Simulation summary

Crystal, Symmetry, Functional, Remark, Highest zone-center phonon frequency [cm-1]
monoclinic Bi₂Sb₂Se₃Te₃, "Pm, #6", MACE-MPA-0+D3(BJ) (machine-learned potential), without LO-TO splitting, 180